crystal & symmetry & method & V/N [A^3/atom] \\
\hline
HgMgPbF$_{6}$ & P$\bar{3}$1c, No. 163 & r2SCAN meta-GGA & 15.6 \\